Q: What does HSE06 give for a regular O atom near the interface of amorphous Al2O3 on β-Ga2O3(-201) (1.1 Å into the amorphous Al2O3 from interface 1, total charge +1, reaction: O-H → H on another O, sought towards the channel's middle) (remark: one path at one site in one model; not checked against measurements)?
A: The forward barrier height is 0.03 eV, the reverse activation energy is 0.04 eV and the reaction energy is 0.00 eV.

Task: estimate the HSE06 result for Cl on O's site in amorphous In-Ga-Zn oxide (In:Ga:Zn = 1:3:2) (remark: a learned potential made the glass; not checked against measurements; some of its traps are shallow in r2SCAN, and may ionise in a larger cell).
Answer: standard deviation of the (+1/-1) charge transition level over sites 0.29 eV

Task: estimate the transition-state theory on optB88-vdW//r2SCAN+rVV10 result for the reaction C4H10O3P* + H2O → BuPO3H2 + OH* at a full inhibitor layer of butylphosphonic acid (bound by BuPO3H2 → PC4H10O3* + ½ H2; 5.9 per nm²) on clean (110) surface of molybdenum (1.54 nm² slab cell, gas phase at 10 Pa) (remark: r2SCAN+rVV10 missed its lab check on layers' densities and losses; a higher saddle may lie on the way).
Answer: log kb (base 10, backward reaction, s⁻¹) at 250 °C 12.4 and decadic logarithm of the reaction probability per incident molecule at 250 °C -10.9

Q: What does PBE0-D3(BJ)//ωB97X-D3(BJ) give for the gas-phase reaction MoOF4 + B(OH)(OSiH3)2 → MoO(OB(OSiH3)2)F3 + HF (second reactant: a molecular model of boron's hydroxyl; surface modeled: silica) (remark: not checked against measurements; the new group bends back onto the metal, which a surface may not allow)?
A: The enthalpy of reaction at 298 K is 7.3 kJ mol⁻¹.

Task: estimate the PBEsol result for Rh (rhodium) (Fm-3m) (isotropic in-plane tensile strain, (111) orientation, out-of-plane lattice spacing optimized) (remark: past the first instability in r2SCAN).
Answer: true stress averaged over the two in-plane directions at ε_biax = 10% 34.2 GPa, true stress averaged over the two in-plane directions at ε_biax = 12% 35.8 GPa, true stress averaged over the two in-plane directions at ε_biax = 14% 36.3 GPa and true stress averaged over the two in-plane directions at ε_biax = 16% 35.4 GPa

Task: estimate the r²SCAN result for substitutional Ti on the Ta site in Ta3N5 (tantalum(V) nitride) (Cmcm) (4c Wyckoff site, 6 N neighbors, mean distance 2.08 Å).
Answer: shortest Ti–N separation, defect charge +3 2.00 Å and off-center displacement of Ti (charge state +3) 0.19 Å

Q: What does r2SCAN+rVV10 give for one CH4 molecule in methylated silica glass (SiCOH) with equal numbers of methyl groups and Si atoms (simulation cell Si22C22O33H66) (energetically preferred site in one glass model, centered 2.1 Å from the nearest atom of the unperturbed network, closest approach H–H at 2.43 Å, guest at rest) (remark: the glass is a bond-switching model)?
A: The Bader charge q_mol of the molecule is 0.00 e, the internuclear distance of the longest bond in the molecule is 1.093 Å, the maximum host-atom displacement is 0.57 Å and the glass strain energy is 0.06 eV.

Q: What does PBEsol ΔSCF on r2SCAN geometries give for a defect pair of a Zn vacancy and a H interstitial defect in InGaZnO4 (IGZO) (P2/m) (Ga and Zn ordered in rows, charge -1, atom: O with 2 Ga at 1.85 Å and 1 Zn at 2.17 Å, 2.0 Å from the defect) (remark: such values missed their lab check)?
A: The O 1s core-level shift relative to the same site in the perfect crystal is -0.97 eV and the O 1s core-level shift with respect to the site-averaged pristine bulk value is -0.71 eV.

Q: What does harmonic transition-state theory on optB88-vdW//rev-vdW-DF2 give for HN(CH3)2* dissociation into N(CH3)2* and H* on the Si-terminated C49-TiSi2(021) surface (a < c < b) (remark: the same calculation in rev-vdW-DF2 missed its lab check on barriers)?
A: The log10 kf(200 °C) in s⁻¹ is 4.4, the log10 kf(300 °C) in s⁻¹ is 5.9, the log10 kf(400 °C) in s⁻¹ is 6.9, the log10 of the reverse rate constant in s⁻¹ at 300 °C, per site at unit coverages is 1.2 and the log₁₀ of the surface reaction probability per collision from the gas phase at 300 °C is -1.7.

Task: estimate the r2SCAN+rVV10 result for a supported Mo cluster of 3 atoms on α-SiO2(101) (cristobalite) with 4.9 single SiOH/nm² (most stable three-dimensional or standing geometry).
Answer: closest Mo···Mo contact within the cluster 2.10 Å, d_min(O_surf) 2.29 Å, net Bader charge of the cluster 0.22 e, net spin magnetisation of the cluster by Hirshfeld partitioning 1.9 μB and adhesion energy from a single-point free-cluster reference at the supported geometry (positive if bound) 1.61 eV

Q: What does HSE06 give for interstitial S (S(i)) diffusion in 4H-silicon carbide (path: the lowest for long-range travel within one plane, charge 0) (remark: a rival form or path lies close; not checked against measurements)?
A: The lowest principal component of the activation elastic dipole tensor, transition state minus the orientation average of the ground state (positive if the crystal expands) is -1.4 eV, the second-largest eigenvalue of the migration dipole tensor P_sad − ⟨Pgs⟩, ground state averaged over its orientations, positive sign for dilation is 0.1 eV and the highest principal value of the activation elastic dipole tensor (saddle point minus orientation-averaged ground state, positive for expansion) is 4.6 eV.

Task: estimate the r2SCAN+rVV10 result for wurtzite ZnO with Mg on 25% of the cation sites, with the dopants filling adjacent basal planes in turn (stress-free, Zn36Mg12O48 cell).
Answer: mean Z* of Mg normal to the c axis 1.80 e, average Born effective charge of Mg along the c axis 2.22 e, mean Z* of Zn normal to the c axis 2.08 e, average Born effective charge of Zn along the c axis 1.98 e, mean Z* of O normal to the c axis -2.01 e and average Born effective charge of O along the c axis -2.04 e